Formula, Symmetry, expt., Method, Remark, Result
Sc6SbAs3Se2, C2, -, PET-OMAD-S (machine-learned potential), -, shear modulus (Hill average) 51.53 GPa; Young's modulus (Hill average) 128.7 GPa; Poisson's ratio (Hill average) 0.249; longitudinal speed of sound in a polycrystal 5.436 km/s; transverse speed of sound in a polycrystal 3.144 km/s; elastic Debye temperature 379.3 K
ScY3P4, Pm-3m, -, PET-OMAD-S (machine-learned potential), -, shear modulus (Hill average) 51.77 GPa; Young's modulus (Hill average) 131.0 GPa; highest zone-centre vibration of the computed cell 296.6 cm⁻¹; energy of mixing from ScP and YP in the Fm-3m structure 34.82 meV/atom; Poisson's ratio (Hill average) 0.265; longitudinal speed of sound in a polycrystal 6.165 km/s
WFeB4, Immm, -, DFT (r2SCAN), doubtful, shear modulus (Hill average) 152.5 GPa; Young's modulus (Hill average) 383.9 GPa; Poisson's ratio (Hill average) 0.259; longitudinal speed of sound in a polycrystal 7.130 km/s; transverse speed of sound in a polycrystal 4.068 km/s; elastic Debye temperature 659.6 K
CdNa2I4, Cmmm, -, DFT-PBEsol, -, shear modulus (Hill average) 7.31 GPa; Young's modulus (Hill average) 18.29 GPa; Poisson's ratio (Hill average) 0.252; longitudinal speed of sound in a polycrystal 2.239 km/s; transverse speed of sound in a polycrystal 1.290 km/s
BiSnTe3, R-3, -, DFT (LDA), -, shear modulus (Hill average) 15.19 GPa; Young's modulus (Hill average) 38.88 GPa; elastic constant C11 62.06 GPa; elastic constant C12 19.43 GPa; elastic constant C13 19.03 GPa; elastic constant C33 35.12 GPa
Bi6Zr2HfCa3, C2/m, -, PET-OMAD-S (machine-learned potential), -, shear modulus (Hill average) 25.96 GPa; Young's modulus (Hill average) 67.08 GPa; highest zone-centre vibration of the computed cell 178.0 cm⁻¹; energy of mixing from CaZrBi2 and CaHfBi2 in the R-3m structure 0.012 meV/atom; Poisson's ratio (Hill average) 0.292; longitudinal speed of sound in a polycrystal 3.260 km/s
CsK2F3, P-3m1, -, DFT-PBEsol, -, shear modulus (Hill average) 15.43 GPa; Young's modulus (Hill average) 39.53 GPa; elastic constant C11 49.11 GPa; elastic constant C12 18.58 GPa; elastic constant C13 22.28 GPa
ZnHg2Mg3Te6, P3m1, -, PET-MAD-S 1.6 (machine-learned potential), -, shear modulus (Hill average) 13.50 GPa; Young's modulus (Hill average) 36.21 GPa; elastic constant C11 59.50 GPa; elastic constant C12 28.47 GPa; elastic constant C13 24.49 GPa; elastic constant C33 67.23 GPa
HgZnCuBSe4, I-4, -, MACE-MPA-0 (machine-learned potential), -, shear modulus (Hill average) 23.63 GPa; Young's modulus (Hill average) 63.07 GPa; elastic constant C11 90.93 GPa; elastic constant C12 56.09 GPa; elastic constant C13 52.95 GPa; elastic constant C33 71.74 GPa
Ag2CS3, P21/m, -, SevenNet-0 (machine-learned potential), -, shear modulus (Hill average) 6.50 GPa; Young's modulus (Hill average) 17.87 GPa; highest zone-centre vibration of the computed cell 857.4 cm⁻¹; Poisson's ratio (Hill average) 0.375; longitudinal speed of sound in a polycrystal 2.787 km/s; transverse speed of sound in a polycrystal 1.245 km/s
HfS2BrCl, P1, -, PET-MAD-S 1.6+D3(BJ) (machine-learned potential), -, shear modulus (Hill average) 14.11 GPa; Young's modulus (Hill average) 35.01 GPa; highest zone-centre vibration of the computed cell 537.5 cm⁻¹; energy of mixing from HfS2Br2 and HfS2Cl2 in the P-1 structure 3.985 meV/atom; Poisson's ratio (Hill average) 0.240
Sc3HgGa2, P4/mmm, -, PET-OMAD-S (machine-learned potential), -, shear modulus (Hill average) 33.01 GPa; Young's modulus (Hill average) 87.17 GPa; elastic constant C11 98.10 GPa; elastic constant C12 68.92 GPa; elastic constant C13 74.92 GPa; elastic constant C33 94.36 GPa
ScCaKF6, P-6, -, DFT-PBEsol, -, shear modulus (Hill average) 37.67 GPa; Young's modulus (Hill average) 98.68 GPa; Poisson's ratio (Hill average) 0.310; longitudinal speed of sound in a polycrystal 6.135 km/s; transverse speed of sound in a polycrystal 3.220 km/s
AlZr2Zn3Ir6, Immm, -, PET-OMat-S (machine-learned potential), -, shear modulus (Hill average) 80.85 GPa; Young's modulus (Hill average) 213.9 GPa; highest zone-centre vibration of the computed cell 326.4 cm⁻¹; energy of mixing from Ir2ZnAl and Ir2ZnZr in the Fm-3m structure -13.29 meV/atom; Poisson's ratio (Hill average) 0.323; longitudinal speed of sound in a polycrystal 4.673 km/s
Rh6ZrHf, P4/mmm, -, PET-OMat-S (machine-learned potential), -, shear modulus (Hill average) 109.1 GPa; Young's modulus (Hill average) 280.5 GPa; elastic constant C11 384.2 GPa; elastic constant C12 100.1 GPa; elastic constant C13 168.6 GPa; elastic constant C33 314.2 GPa
BiMg2K3O6, C2/m, -, MACE-MPA-0 (machine-learned potential), -, shear modulus (Hill average) 44.80 GPa; Young's modulus (Hill average) 111.9 GPa; Poisson's ratio (Hill average) 0.249; longitudinal speed of sound in a polycrystal 5.435 km/s; transverse speed of sound in a polycrystal 3.142 km/s; elastic Debye temperature 427.2 K
Hg2Be3Se3Te2, Cm, -, PET-OMat-S (machine-learned potential), -, shear modulus (Hill average) 24.19 GPa; Young's modulus (Hill average) 62.26 GPa; Poisson's ratio (Hill average) 0.287; longitudinal speed of sound in a polycrystal 3.570 km/s; transverse speed of sound in a polycrystal 1.951 km/s; elastic Debye temperature 224.4 K
IrRh2Mg3, Cmmm, -, PET-OMat-S (machine-learned potential), -, shear modulus (Hill average) 59.44 GPa; Young's modulus (Hill average) 153.3 GPa; Poisson's ratio (Hill average) 0.289; longitudinal speed of sound in a polycrystal 4.835 km/s; transverse speed of sound in a polycrystal 2.633 km/s; elastic Debye temperature 353.0 K
MoWNbTa, F-43m, "MoWNbTa (Im-3m): Young's modulus = 220 GPa (296 K, from compression stress-strain curve, compression test)", PET-OMat-S (machine-learned potential), -, shear modulus (Hill average) 59.96 GPa; Young's modulus (Hill average) 165.2 GPa; elastic constant C11 341.9 GPa; elastic constant C12 166.8 GPa; elastic constant C44 46.34 GPa; Poisson's ratio (Hill average) 0.378
In2Ga2BAs5, I-4m2, -, DFT-PBEsol, -, shear modulus (Hill average) 35.53 GPa; Young's modulus (Hill average) 91.12 GPa; elastic constant C11 115.5 GPa; elastic constant C12 37.48 GPa; elastic constant C13 51.95 GPa; elastic constant C33 114.9 GPa
Cd4S3Te, Cm, -, DFT (LDA), -, shear modulus (Hill average) 16.48 GPa; Young's modulus (Hill average) 45.10 GPa; Poisson's ratio (Hill average) 0.368; longitudinal speed of sound in a polycrystal 3.871 km/s; transverse speed of sound in a polycrystal 1.767 km/s
TaLaN2Se, P4mm, -, PET-OMat-S (machine-learned potential), -, shear modulus (Hill average) 41.40 GPa; Young's modulus (Hill average) 109.6 GPa; elastic constant C11 197.1 GPa; elastic constant C12 93.01 GPa; elastic constant C13 67.33 GPa; elastic constant C33 121.1 GPa
MgCu2GeTe3Se, Cm, -, DFT-PBEsol, -, shear modulus (Hill average) 20.30 GPa; Young's modulus (Hill average) 54.14 GPa; Poisson's ratio (Hill average) 0.333; longitudinal speed of sound in a polycrystal 3.877 km/s; transverse speed of sound in a polycrystal 1.939 km/s; elastic Debye temperature 217.6 K
Zn4CsP2As, P4/mmm, -, MACE-MPA-0 (machine-learned potential), -, shear modulus (Hill average) 15.88 GPa; Young's modulus (Hill average) 40.64 GPa; elastic constant C11 70.06 GPa; elastic constant C12 14.28 GPa; elastic constant C13 18.22 GPa; elastic constant C33 41.61 GPa